Calculated properties

According to PBE0-D3(BJ)//ωB97X-D3(BJ), the gas-phase dissociative ionization e⁻ + MoCl5(OSiMe3) → MoCl5 + OSiMe3⁺ (rearranged) + 2 e⁻ (remark: not checked against measurements) has a thermodynamic threshold (T = 0 K) of 8.53 eV.

According to CCSD(T)//ωB97X-D3(BJ), the gas-phase dissociative electron attachment e⁻ + ZnEt(iPr) → Zn(iPr) + C2H5⁻ (remark: not checked against measurements) has a thermodynamic threshold (T = 0 K) of 3.07 eV.

At the B2GP-PLYP-D3(BJ)//ωB97X-D3(BJ) level, the gas-phase dissociative ionization e⁻ + HfCp(NMe2)2 → HfCp(NMe2) + NMe2⁺ (rearranged) + 2 e⁻ (remark: not checked against measurements) shows a thermodynamic threshold (T = 0 K) of 9.81 eV.

At the B2GP-PLYP-D3(BJ)//ωB97X-D3(BJ) level, the gas-phase dissociative ionization e⁻ + SbMe2(OSiMe3) → SbMe2⁺ + OSiMe3 + 2 e⁻ (remark: not checked against measurements) shows a thermodynamic threshold (T = 0 K) of 11.29 eV.

At the PBE0-D3(BJ)//ωB97X-D3(BJ) level, the gas-phase dissociative ionization e⁻ + TiF2(NMe2) → TiF2 + NMe2⁺ (rearranged) + 2 e⁻ (remark: not checked against measurements) shows a thermodynamic threshold (T = 0 K) of 9.47 eV.

According to r2SCAN-D4//ωB97X-D3(BJ), the gas-phase dissociative ionization e⁻ + Co(acac)(CO) → Co(CO) + acac⁺ (rearranged) + 2 e⁻ (acac: acetylacetonato) (remark: not checked against measurements) has a thermodynamic threshold (T = 0 K) of 13.02 eV.

At the CCSD(T)//ωB97X-D3(BJ) level, the gas-phase dissociative electron attachment e⁻ + NiCpF → NiCp⁻ + F (remark: not checked against measurements; a ground state's spin is unsure) shows a thermodynamic threshold (T = 0 K) of 4.51 eV.

According to PBE0-D3(BJ)//ωB97X-D3(BJ), the gas-phase dissociative electron attachment e⁻ + SiCl3(iPr-amd) → SiCl3⁻ + iPr-amd (iPr-amd: N,N'-diisopropylacetamidinato) (remark: not checked against measurements) has a thermodynamic threshold (T = 0 K) of 1.34 eV.

According to CCSD(T)//ωB97X-D3(BJ), electron ionization of gaseous HfCl4(CO) with neutral loss of HfCl4 to leave CO⁺ and 2 free electrons (remark: not checked against measurements) has a thermodynamic threshold (T = 0 K) of 14.22 eV.

At the CCSD(T)//ωB97X-D3(BJ) level, the gas-phase dissociative ionization e⁻ + Si(SiMe3)Cl3 → Si(SiMe3)Cl2 + Cl⁺ + 2 e⁻ (remark: not checked against measurements) shows a thermodynamic threshold (T = 0 K) of 17.53 eV.

According to CCSD(T)//ωB97X-D3(BJ), the gas-phase dissociative ionization e⁻ + WO2Et2 → W(O)Et2⁺ (rearranged) + O + 2 e⁻ (remark: not checked against measurements) has a thermodynamic threshold (T = 0 K) of 14.18 eV.

According to CCSD(T)//ωB97X-D3(BJ), the gas-phase dissociative ionization e⁻ + MgCl(NEtMe) → Mg(NEtMe) + Cl⁺ + 2 e⁻ (remark: not checked against measurements) has a thermodynamic threshold (T = 0 K) of 17.79 eV.